Relaxed structures from a DFT study of Ti at the Σ3 (112)[1-10] symmetric tilt grain boundary in bcc W

They can include metastable forms and reference structures, such as a clean host or a free molecule. Learned potentials proposed many of the starting structures, and made any amorphous part.

A periodic cell (TiW119), relaxed in r2SCAN with the first 18 atoms held:
120
Lattice="8.9633 0 0 4.4816 8.2333 0 0 0 26.0521" pbc="T T T"
W 4.482 0.479 0
W 8.963 0.479 0
W 4.482 3.223 0
W 8.963 3.223 0
W 4.482 5.967 0
W 8.963 5.967 0
W 2.241 2.288 1.37
W 6.722 2.288 1.37
W 6.722 5.033 1.37
W 11.204 5.033 1.37
W 6.722 7.777 1.37
W 11.204 7.777 1.37
W 2.241 2.288 24.682
W 6.722 2.288 24.682
W 6.722 5.033 24.682
W 11.204 5.033 24.682
W 6.722 7.777 24.682
W 11.204 7.777 24.682
W 4.482 1.382 2.633
W 8.964 1.383 2.633
W 4.482 4.127 2.632
W 8.964 4.127 2.632
W 4.482 6.871 2.633
W 8.964 6.871 2.632
W 2.242 0.455 3.933
W 6.723 0.456 3.93
W 2.242 3.201 3.929
W 6.723 3.201 3.931
W 6.723 5.944 3.931
W 11.205 5.944 3.93
W 4.482 2.291 5.218
W 8.964 2.291 5.218
W 4.484 5.037 5.218
W 8.963 5.037 5.218
W 4.483 7.779 5.219
W 8.964 7.78 5.219
W 2.243 1.383 6.509
W 6.724 1.38 6.516
W 6.724 4.123 6.517
W 11.206 4.123 6.513
W 6.724 6.873 6.521
W 11.206 6.869 6.512
W 4.487 0.47 7.809
W 8.963 0.47 7.809
W 4.483 3.216 7.806
W 8.967 3.217 7.805
W 4.482 5.955 7.808
W 8.968 5.956 7.807
W 2.244 2.296 9.109
W 6.726 2.302 9.104
W 6.725 5.046 9.099
W 11.207 5.052 9.092
W 6.725 7.789 9.091
W 11.207 7.786 9.097
W 4.493 1.381 10.389
W 8.958 1.381 10.388
W 4.487 4.121 10.391
W 8.965 4.122 10.39
W 4.496 6.871 10.4
W 8.955 6.871 10.4
Ti 2.246 0.51 11.661
W 6.727 0.473 11.655
W 2.245 3.247 11.651
W 6.727 3.232 11.658
W 6.727 5.954 11.66
W 11.209 5.954 11.651
W 4.486 2.257 13.022
W 8.966 2.257 13.022
W 4.485 5.01 13.032
W 8.968 5.01 13.032
W 4.464 7.753 13.036
W 8.989 7.754 13.037
W 2.244 0.424 14.397
W 6.726 0.438 14.396
W 2.244 3.17 14.387
W 6.726 3.181 14.393
W 6.726 5.931 14.392
W 11.207 5.925 14.397
W 4.487 1.349 15.661
W 8.964 1.349 15.66
W 4.485 4.093 15.658
W 8.967 4.093 15.657
W 4.48 6.834 15.662
W 8.971 6.834 15.663
W 6.726 7.771 16.945
W 2.244 2.282 16.951
W 6.726 2.279 16.952
W 6.726 5.024 16.955
W 11.207 5.021 16.956
W 11.207 7.768 16.957
W 4.484 0.45 18.243
W 8.966 0.45 18.243
W 4.484 3.194 18.243
W 8.966 3.194 18.243
W 4.486 5.939 18.242
W 8.965 5.939 18.242
W 2.242 1.362 19.537
W 6.724 1.363 19.538
W 2.242 4.108 19.538
W 6.724 4.107 19.538
W 6.724 6.853 19.54
W 11.206 6.852 19.539
W 4.481 2.278 20.835
W 8.964 2.278 20.835
W 4.482 5.022 20.836
W 8.964 5.022 20.836
W 4.482 7.766 20.835
W 8.964 7.766 20.835
W 2.241 0.447 22.123
W 6.723 0.447 22.123
W 2.241 3.19 22.123
W 6.723 3.191 22.122
W 6.723 5.935 22.121
W 11.204 5.935 22.122
W 4.482 1.378 23.42
W 8.963 1.378 23.42
W 4.482 4.122 23.419
W 8.963 4.122 23.42
W 4.482 6.867 23.42
W 8.963 6.867 23.42

A periodic cell (TiW119), relaxed in r2SCAN with the first 18 atoms held:
120
Lattice="8.9633 0 0 4.4816 8.2333 0 0 0 26.0521" pbc="T T T"
W 4.482 0.479 0
W 8.963 0.479 0
W 4.482 3.223 0
W 8.963 3.223 0
W 4.482 5.967 0
W 8.963 5.967 0
W 2.241 2.288 1.37
W 6.722 2.288 1.37
W 6.722 5.033 1.37
W 11.204 5.033 1.37
W 6.722 7.777 1.37
W 11.204 7.777 1.37
W 2.241 2.288 24.682
W 6.722 2.288 24.682
W 6.722 5.033 24.682
W 11.204 5.033 24.682
W 6.722 7.777 24.682
W 11.204 7.777 24.682
W 4.482 1.379 2.632
W 8.964 1.379 2.633
W 4.482 4.123 2.632
W 8.964 4.123 2.632
W 4.482 6.868 2.632
W 8.964 6.868 2.632
W 6.723 0.45 3.929
W 2.242 0.45 3.929
W 2.242 3.194 3.93
W 6.724 3.194 3.929
W 6.723 5.939 3.929
W 11.205 5.939 3.929
W 4.483 2.283 5.218
W 8.964 2.282 5.218
W 4.483 5.027 5.217
W 8.964 5.027 5.217
W 4.483 7.771 5.218
W 8.965 7.771 5.217
W 2.243 1.37 6.514
W 6.725 1.37 6.514
W 2.243 4.114 6.512
W 6.725 4.115 6.513
W 6.723 6.86 6.512
W 11.208 6.86 6.512
W 4.485 0.457 7.808
W 8.966 0.46 7.813
W 4.485 3.201 7.811
W 8.966 3.203 7.807
W 4.484 5.945 7.811
W 8.966 5.946 7.808
W 2.247 2.289 9.096
W 6.723 2.289 9.095
W 6.727 5.036 9.093
W 11.206 5.036 9.093
W 6.727 7.777 9.097
W 11.206 7.777 9.098
W 4.485 1.355 10.393
W 8.966 1.359 10.391
W 4.485 4.1 10.399
W 8.967 4.096 10.397
W 4.485 6.844 10.391
W 8.967 6.849 10.391
W 2.239 0.45 11.66
W 6.733 0.451 11.66
W 2.253 3.196 11.654
W 6.719 3.196 11.654
W 6.729 5.938 11.655
W 11.206 5.938 11.655
W 4.486 2.256 13.025
Ti 8.968 2.251 13.025
W 4.485 5.019 13.025
W 8.967 5.019 13.025
W 4.485 7.727 13.025
W 8.967 7.748 13.025
W 2.238 0.458 14.391
W 6.733 0.459 14.391
W 2.252 3.204 14.397
W 6.718 3.204 14.397
W 6.728 5.946 14.396
W 11.205 5.945 14.396
W 4.485 1.36 15.658
W 8.966 1.364 15.66
W 4.485 4.105 15.652
W 8.966 4.102 15.654
W 4.485 6.849 15.66
W 8.967 6.854 15.66
W 2.247 2.294 16.956
W 6.723 2.294 16.956
W 6.728 5.041 16.958
W 11.206 5.041 16.958
W 6.727 7.782 16.954
W 11.206 7.782 16.954
W 4.484 0.46 18.244
W 8.966 0.464 18.238
W 4.484 3.205 18.24
W 8.966 3.207 18.244
W 4.485 5.949 18.24
W 8.966 5.949 18.243
W 2.243 1.374 19.537
W 6.724 1.374 19.538
W 2.242 4.118 19.539
W 6.724 4.118 19.539
W 6.723 6.864 19.539
W 11.207 6.864 19.539
W 4.482 2.286 20.834
W 8.964 2.285 20.834
W 4.482 5.03 20.834
W 8.964 5.031 20.835
W 4.482 7.774 20.834
W 8.964 7.774 20.834
W 2.241 0.452 22.122
W 6.723 0.452 22.122
W 2.241 3.196 22.122
W 6.723 3.197 22.122
W 6.723 5.941 22.123
W 11.204 5.941 22.122
W 4.482 1.381 23.419
W 8.963 1.381 23.419
W 4.482 4.125 23.42
W 8.963 4.125 23.419
W 4.482 6.87 23.419
W 8.963 6.87 23.42

A periodic cell (TiW119), relaxed in r2SCAN with the first 18 atoms held:
120
Lattice="8.9633 0 0 4.4816 8.2333 0 0 0 26.0521" pbc="T T T"
W 4.482 0.479 0
W 8.963 0.479 0
W 4.482 3.223 0
W 8.963 3.223 0
W 4.482 5.967 0
W 8.963 5.967 0
W 2.241 2.288 1.37
W 6.722 2.288 1.37
W 6.722 5.033 1.37
W 11.204 5.033 1.37
W 6.722 7.777 1.37
W 11.204 7.777 1.37
W 2.241 2.288 24.682
W 6.722 2.288 24.682
W 6.722 5.033 24.682
W 11.204 5.033 24.682
W 6.722 7.777 24.682
W 11.204 7.777 24.682
W 4.482 1.378 2.633
W 8.964 1.377 2.634
W 4.483 4.122 2.633
W 8.964 4.123 2.632
W 4.482 6.866 2.633
W 8.964 6.867 2.633
W 2.242 0.447 3.931
W 6.724 0.447 3.931
W 2.242 3.192 3.929
W 6.723 3.192 3.93
W 6.722 5.938 3.93
W 11.207 5.938 3.93
W 4.483 2.277 5.22
W 8.965 2.28 5.213
W 4.483 5.021 5.221
W 8.965 5.021 5.216
W 4.483 7.769 5.224
W 8.964 7.766 5.217
W 2.247 1.365 6.513
W 6.721 1.364 6.513
W 2.242 4.11 6.51
W 6.726 4.11 6.51
W 11.204 6.85 6.512
W 6.727 6.85 6.512
W 4.485 0.443 7.808
W 8.966 0.447 7.795
W 4.485 3.193 7.814
W 8.966 3.188 7.815
W 4.485 5.935 7.809
W 8.967 5.939 7.806
W 2.255 2.283 9.09
W 6.715 2.283 9.09
W 6.726 5.024 9.095
W 11.207 5.024 9.095
W 6.719 7.773 9.101
W 11.214 7.772 9.101
Ti 8.967 1.344 10.389
W 4.485 1.351 10.392
W 4.486 4.103 10.397
W 8.967 4.101 10.39
W 4.486 6.83 10.391
W 8.967 6.829 10.389
W 2.254 0.436 11.663
W 6.718 0.435 11.662
W 2.239 3.181 11.653
W 6.734 3.18 11.652
W 6.727 5.929 11.658
W 11.208 5.929 11.658
W 4.487 2.272 13.027
W 8.968 2.27 13.031
W 4.486 5.011 13.028
W 8.968 5.01 13.025
W 4.486 7.763 13.018
W 8.968 7.759 13.014
W 2.244 0.473 14.4
W 6.728 0.474 14.4
W 2.247 3.217 14.399
W 6.724 3.217 14.399
W 6.727 5.961 14.396
W 11.208 5.96 14.395
W 4.486 1.374 15.656
W 8.967 1.375 15.661
W 4.486 4.119 15.659
W 8.967 4.12 15.658
W 4.486 6.865 15.658
W 8.967 6.865 15.656
W 2.245 2.306 16.955
W 6.726 2.306 16.955
W 6.726 5.05 16.955
W 11.208 5.05 16.955
W 6.726 7.793 16.955
W 11.208 7.794 16.955
W 4.485 0.469 18.242
W 8.967 0.47 18.242
W 4.485 3.213 18.243
W 8.967 3.214 18.243
W 4.485 5.958 18.242
W 8.967 5.958 18.243
W 2.243 1.38 19.54
W 6.724 1.38 19.54
W 6.724 4.125 19.539
W 11.206 4.125 19.539
W 6.724 6.869 19.539
W 11.206 6.869 19.539
W 4.482 2.29 20.835
W 8.964 2.291 20.835
W 4.482 5.035 20.835
W 8.964 5.035 20.835
W 4.482 7.779 20.835
W 8.964 7.779 20.835
W 2.241 0.456 22.122
W 6.723 0.456 22.122
W 2.241 3.2 22.123
W 6.723 3.2 22.123
W 6.723 5.944 22.123
W 11.205 5.944 22.122
W 4.482 1.383 23.42
W 8.963 1.383 23.42
W 4.482 4.127 23.42
W 8.963 4.127 23.42
W 4.482 6.871 23.42
W 8.963 6.872 23.42

A slab (TiW119), relaxed in r2SCAN with the first 18 atoms held:
120
Lattice="8.9633 0 0 4.4816 8.2333 0 0 0 37.33" pbc="T T F"
W 2.239 2.252 17.942
W 6.721 2.252 17.942
W 6.721 4.997 17.942
W 11.203 4.997 17.942
W 6.721 7.741 17.942
W 11.203 7.741 17.942
W 4.48 0.487 19.323
W 8.961 0.487 19.323
W 4.48 3.231 19.323
W 8.962 3.231 19.323
W 4.48 5.976 19.323
W 8.962 5.976 19.323
W 2.239 2.33 20.679
W 6.721 2.33 20.679
W 6.721 5.074 20.679
W 11.203 5.074 20.679
W 6.721 7.819 20.679
W 11.203 7.819 20.679
W 4.489 2.188 6.504
W 8.971 2.188 6.504
W 4.489 4.932 6.504
W 8.971 4.932 6.504
W 4.489 7.676 6.504
W 8.971 7.676 6.504
W 2.247 0.42 7.601
W 6.729 0.42 7.601
W 2.247 3.164 7.601
W 6.729 3.164 7.601
W 6.729 5.908 7.601
W 11.21 5.909 7.601
W 4.487 1.376 8.912
W 8.968 1.376 8.912
W 4.487 4.12 8.912
W 8.969 4.12 8.912
W 4.487 6.865 8.912
W 8.968 6.865 8.912
W 2.244 2.276 10.196
W 6.726 2.276 10.196
W 6.726 5.02 10.196
W 11.208 5.02 10.196
W 6.726 7.764 10.196
W 11.208 7.764 10.196
W 4.485 0.435 11.521
W 8.966 0.435 11.521
W 4.485 3.179 11.521
W 8.966 3.179 11.521
W 4.485 5.924 11.521
W 8.966 5.924 11.521
W 2.243 1.34 12.796
W 6.724 1.34 12.796
W 2.243 4.085 12.796
W 6.724 4.085 12.796
W 6.724 6.829 12.796
W 11.206 6.829 12.796
W 4.482 2.265 14.095
W 8.964 2.265 14.095
W 4.482 5.009 14.095
W 8.964 5.009 14.095
W 4.482 7.753 14.095
W 8.964 7.753 14.095
W 2.241 0.426 15.376
W 6.723 0.426 15.376
W 2.241 3.17 15.376
W 6.723 3.17 15.376
W 6.723 5.914 15.376
W 11.204 5.915 15.376
W 4.481 1.354 16.684
W 8.963 1.354 16.684
W 4.481 4.098 16.684
W 8.963 4.098 16.684
W 4.481 6.843 16.684
W 8.963 6.843 16.684
W 4.481 1.416 21.954
W 8.963 1.416 21.954
W 4.481 4.16 21.953
W 8.963 4.16 21.952
W 4.481 6.905 21.953
W 8.963 6.905 21.953
W 6.722 0.494 23.248
W 2.24 3.241 23.248
W 6.722 3.239 23.249
W 6.722 5.983 23.248
W 11.203 5.983 23.249
W 2.24 0.492 23.253
W 4.48 2.317 24.533
W 8.964 2.317 24.533
W 4.484 5.066 24.534
W 8.961 5.066 24.534
W 4.482 7.806 24.537
W 8.962 7.806 24.537
W 2.241 1.414 25.813
W 6.723 1.408 25.816
W 6.723 4.154 25.815
W 11.204 4.152 25.816
W 6.723 6.905 25.835
W 11.204 6.9 25.811
W 4.482 0.506 27.133
W 8.964 0.506 27.133
W 4.478 3.252 27.129
W 8.968 3.252 27.128
W 4.478 5.992 27.134
W 8.968 5.992 27.133
W 2.242 2.33 28.443
W 6.724 2.345 28.42
W 6.724 5.084 28.419
W 11.205 5.098 28.417
W 6.724 7.835 28.417
W 11.205 7.832 28.419
W 4.5 1.408 29.719
W 8.949 1.408 29.718
W 4.473 4.143 29.727
W 8.976 4.143 29.727
W 4.508 6.892 29.727
W 8.94 6.893 29.728
W 6.726 0.401 30.828
W 6.725 3.146 30.829
W 2.243 3.212 30.82
W 6.725 5.841 30.817
W 11.206 5.929 30.825
Ti 2.244 0.399 30.95

A slab (TiW119), relaxed in r2SCAN with the first 18 atoms held:
120
Lattice="8.9633 0 0 4.4816 8.2333 0 0 0 37.33" pbc="T T F"
W 2.239 2.252 17.942
W 6.721 2.252 17.942
W 6.721 4.997 17.942
W 11.203 4.997 17.942
W 6.721 7.741 17.942
W 11.203 7.741 17.942
W 4.48 0.487 19.323
W 8.961 0.487 19.323
W 4.48 3.231 19.323
W 8.962 3.231 19.323
W 4.48 5.976 19.323
W 8.962 5.976 19.323
W 2.239 2.33 20.679
W 6.721 2.33 20.679
W 6.721 5.074 20.679
W 11.203 5.074 20.679
W 6.721 7.819 20.679
W 11.203 7.819 20.679
W 4.489 2.188 6.504
W 8.971 2.188 6.504
W 4.489 4.932 6.504
W 8.971 4.932 6.504
W 4.489 7.677 6.504
W 8.971 7.677 6.504
W 2.247 0.42 7.602
W 6.729 0.42 7.602
W 2.247 3.164 7.602
W 6.729 3.164 7.602
W 6.729 5.909 7.602
W 11.211 5.909 7.602
W 4.487 1.376 8.913
W 8.969 1.376 8.913
W 4.487 4.121 8.913
W 8.969 4.121 8.912
W 4.487 6.865 8.913
W 8.969 6.865 8.913
W 2.244 2.276 10.196
W 6.726 2.276 10.196
W 6.726 5.02 10.196
W 11.208 5.02 10.196
W 6.726 7.765 10.196
W 11.208 7.765 10.196
W 4.485 0.435 11.521
W 8.966 0.435 11.521
W 4.485 3.179 11.521
W 8.966 3.179 11.521
W 4.485 5.924 11.521
W 8.966 5.924 11.521
W 2.243 1.341 12.796
W 6.724 1.341 12.796
W 2.243 4.085 12.796
W 6.724 4.085 12.796
W 6.724 6.829 12.796
W 11.206 6.829 12.796
W 4.482 2.265 14.096
W 8.964 2.265 14.096
W 4.482 5.009 14.095
W 8.964 5.009 14.096
W 4.482 7.754 14.096
W 8.964 7.754 14.096
W 2.241 0.426 15.376
W 6.723 0.426 15.376
W 2.241 3.17 15.376
W 6.723 3.17 15.376
W 6.723 5.915 15.376
W 11.204 5.915 15.376
W 4.481 1.354 16.684
W 8.963 1.354 16.684
W 4.481 4.099 16.684
W 8.963 4.099 16.685
W 4.481 6.843 16.684
W 8.963 6.843 16.684
W 4.481 1.416 21.955
W 8.964 1.416 21.955
W 4.481 4.16 21.953
W 8.963 4.16 21.953
W 4.482 6.906 21.953
W 8.962 6.906 21.952
W 6.722 0.494 23.247
W 2.241 3.24 23.248
W 11.204 5.983 23.248
W 2.241 0.496 23.253
W 6.722 3.239 23.25
W 6.722 5.982 23.252
W 4.484 2.318 24.535
W 8.962 2.318 24.535
W 4.481 5.064 24.53
W 8.965 5.064 24.529
W 4.482 7.805 24.534
W 8.964 7.805 24.534
W 2.242 1.414 25.818
W 6.724 1.403 25.812
W 6.723 4.152 25.82
W 11.205 4.151 25.821
W 6.723 6.897 25.815
W 11.205 6.901 25.81
W 4.48 0.507 27.137
W 8.967 0.507 27.137
W 4.499 3.255 27.124
W 8.949 3.255 27.124
W 4.484 5.994 27.133
W 8.964 5.994 27.132
Ti 2.243 2.35 28.422
W 6.725 2.35 28.419
W 6.725 5.105 28.426
W 11.207 5.096 28.414
W 6.725 7.83 28.418
W 11.206 7.828 28.42
W 4.485 1.393 29.729
W 8.967 1.392 29.728
W 4.474 4.136 29.721
W 8.978 4.137 29.72
W 4.483 6.882 29.735
W 8.968 6.882 29.735
W 2.244 0.418 30.813
W 6.726 0.419 30.824
W 2.245 3.187 30.836
W 6.726 3.164 30.823
W 6.726 5.899 30.835
W 11.208 5.888 30.838

A slab (TiW119), relaxed in r2SCAN with the first 18 atoms held:
120
Lattice="8.9633 0 0 4.4816 8.2333 0 0 0 37.33" pbc="T T F"
W 2.239 2.252 17.942
W 6.721 2.252 17.942
W 6.721 4.997 17.942
W 11.203 4.997 17.942
W 6.721 7.741 17.942
W 11.203 7.741 17.942
W 4.48 0.487 19.323
W 8.961 0.487 19.323
W 4.48 3.231 19.323
W 8.962 3.231 19.323
W 4.48 5.976 19.323
W 8.962 5.976 19.323
W 2.239 2.33 20.679
W 6.721 2.33 20.679
W 6.721 5.074 20.679
W 11.203 5.074 20.679
W 6.721 7.819 20.679
W 11.203 7.819 20.679
W 4.489 2.187 6.503
W 8.971 2.187 6.503
W 4.489 4.932 6.503
W 8.971 4.931 6.503
W 4.489 7.676 6.503
W 8.971 7.676 6.503
W 2.247 0.419 7.601
W 6.728 0.419 7.601
W 2.247 3.164 7.601
W 6.728 3.164 7.601
W 6.729 5.908 7.601
W 11.21 5.908 7.601
W 4.486 1.376 8.912
W 8.968 1.376 8.912
W 4.487 4.12 8.912
W 8.968 4.12 8.912
W 4.487 6.865 8.912
W 8.968 6.865 8.912
W 2.244 2.276 10.196
W 6.726 2.276 10.196
W 6.726 5.02 10.196
W 11.207 5.02 10.196
W 6.726 7.764 10.196
W 11.207 7.764 10.196
W 4.484 0.435 11.52
W 8.966 0.435 11.52
W 4.484 3.179 11.52
W 8.966 3.179 11.52
W 4.484 5.924 11.52
W 8.966 5.924 11.52
W 2.243 1.34 12.796
W 6.724 1.34 12.796
W 2.242 4.085 12.796
W 6.724 4.085 12.796
W 6.724 6.829 12.796
W 11.206 6.829 12.796
W 4.482 2.265 14.095
W 8.964 2.265 14.095
W 4.482 5.009 14.095
W 8.964 5.009 14.095
W 4.482 7.754 14.095
W 8.964 7.754 14.095
W 2.241 0.426 15.375
W 6.723 0.426 15.375
W 2.241 3.17 15.375
W 6.723 3.17 15.375
W 6.723 5.915 15.376
W 11.204 5.915 15.375
W 4.481 1.354 16.684
W 8.963 1.354 16.684
W 4.481 4.098 16.684
W 8.963 4.099 16.684
W 4.481 6.843 16.684
W 8.963 6.843 16.684
W 4.481 1.416 21.955
W 8.963 1.414 21.955
W 4.481 4.16 21.954
W 8.963 4.16 21.953
W 4.481 6.903 21.954
W 8.963 6.905 21.954
W 6.722 0.494 23.25
W 2.24 3.239 23.249
W 6.722 3.239 23.249
W 6.721 5.984 23.249
W 11.205 5.984 23.249
W 2.24 0.494 23.25
W 4.481 2.316 24.537
W 8.963 2.319 24.531
W 4.481 5.061 24.539
W 8.963 5.06 24.532
W 4.481 7.808 24.543
W 8.963 7.805 24.533
W 2.244 1.41 25.815
W 6.719 1.41 25.815
W 6.724 4.155 25.813
W 11.203 4.155 25.813
W 6.726 6.896 25.816
W 11.201 6.896 25.816
W 4.482 0.499 27.134
W 8.964 0.501 27.122
W 4.482 3.248 27.141
W 8.964 3.242 27.135
W 4.482 5.991 27.136
W 8.964 5.994 27.132
W 2.237 2.344 28.422
W 6.729 2.344 28.422
W 6.725 5.089 28.419
W 11.204 5.089 28.419
W 6.713 7.843 28.429
W 11.216 7.843 28.429
W 4.484 1.382 29.727
W 4.484 4.137 29.727
W 8.965 4.162 29.728
W 4.484 6.874 29.728
W 8.965 6.863 29.73
Ti 8.965 1.402 29.768
W 2.301 0.391 30.839
W 6.667 0.39 30.838
W 2.244 3.154 30.822
W 6.725 3.154 30.822
W 6.727 5.901 30.831
W 11.204 5.901 30.831

A slab (TiW119), relaxed in r2SCAN with the first 18 atoms held:
120
Lattice="8.9633 0 0 4.4816 8.2333 0 0 0 37.33" pbc="T T F"
W 2.239 2.252 17.942
W 6.721 2.252 17.942
W 6.721 4.997 17.942
W 11.203 4.997 17.942
W 6.721 7.741 17.942
W 11.203 7.741 17.942
W 4.48 0.487 19.323
W 8.961 0.487 19.323
W 4.48 3.231 19.323
W 8.962 3.231 19.323
W 4.48 5.976 19.323
W 8.962 5.976 19.323
W 2.239 2.33 20.679
W 6.721 2.33 20.679
W 6.721 5.074 20.679
W 11.203 5.074 20.679
W 6.721 7.819 20.679
W 11.203 7.819 20.679
Ti 8.97 2.166 6.384
W 4.489 2.172 6.506
W 4.489 4.917 6.505
W 8.97 4.982 6.514
W 4.488 7.612 6.517
W 8.971 7.699 6.508
W 2.222 0.427 7.608
W 6.753 0.427 7.609
W 2.262 3.177 7.617
W 6.713 3.176 7.617
W 6.74 5.912 7.609
W 11.198 5.911 7.609
W 4.486 1.368 8.917
W 8.968 1.37 8.92
W 4.487 4.114 8.916
W 8.968 4.099 8.893
W 4.486 6.853 8.916
W 8.967 6.867 8.919
W 2.244 2.274 10.201
W 6.725 2.274 10.201
W 6.729 5.019 10.204
W 11.203 5.019 10.204
W 6.73 7.76 10.2
W 11.203 7.76 10.2
W 4.484 0.434 11.524
W 8.966 0.44 11.501
W 4.484 3.176 11.52
W 8.966 3.183 11.522
W 4.484 5.922 11.52
W 8.966 5.92 11.52
W 2.241 1.341 12.795
W 6.725 1.341 12.795
W 2.241 4.085 12.798
W 6.725 4.085 12.798
W 6.722 6.833 12.797
W 11.208 6.833 12.797
W 4.482 2.264 14.096
W 8.964 2.262 14.091
W 4.482 5.009 14.095
W 8.964 5.01 14.096
W 4.482 7.752 14.096
W 8.964 7.753 14.096
W 2.241 0.426 15.377
W 6.722 0.426 15.377
W 2.24 3.17 15.376
W 6.722 3.17 15.376
W 6.722 5.914 15.378
W 11.203 5.914 15.378
W 4.481 1.353 16.684
W 8.963 1.354 16.685
W 4.481 4.098 16.685
W 8.963 4.097 16.684
W 4.481 6.843 16.683
W 8.963 6.843 16.685
W 4.481 1.415 21.954
W 8.963 1.415 21.955
W 4.481 4.16 21.954
W 8.963 4.16 21.954
W 4.481 6.905 21.954
W 8.963 6.904 21.954
W 2.24 0.494 23.249
W 6.722 0.494 23.249
W 2.24 3.239 23.249
W 6.722 3.239 23.249
W 6.722 5.983 23.248
W 11.204 5.983 23.249
W 4.481 2.316 24.535
W 8.963 2.316 24.535
W 4.481 5.06 24.535
W 8.963 5.06 24.535
W 4.481 7.805 24.535
W 8.963 7.805 24.535
W 2.241 1.41 25.814
W 6.722 1.41 25.814
W 6.723 4.155 25.814
W 11.204 4.155 25.814
W 6.722 6.899 25.814
W 11.204 6.899 25.814
W 4.482 0.506 27.137
W 8.964 0.506 27.137
W 4.482 3.25 27.137
W 8.963 3.251 27.137
W 4.482 5.995 27.137
W 8.964 5.995 27.137
W 2.242 2.35 28.422
W 6.723 2.35 28.422
W 6.723 5.095 28.422
W 11.205 5.095 28.422
W 6.723 7.839 28.422
W 11.205 7.839 28.422
W 4.483 1.394 29.734
W 8.965 1.394 29.734
W 4.483 4.139 29.734
W 8.965 4.139 29.734
W 4.483 6.883 29.734
W 8.965 6.883 29.734
W 2.243 0.416 30.829
W 6.724 0.415 30.829
W 2.243 3.16 30.829
W 6.724 3.16 30.829
W 6.724 5.904 30.829
W 11.206 5.904 30.829
